pristine W(110), As atom (bonded to 4 W of the surface) of reacted AsH3 (split into As (on W) and 3 × H (on W)), coverage 0.88 per nm²; r2SCAN+rVV10 (remark: other products may be lower); shortest bond length As-W (to the surface) 2.50 Å; longest bond length As-W (to the surface) 2.90 Å; height above the adsorbate-free surface's top heavy atom 1.9 Å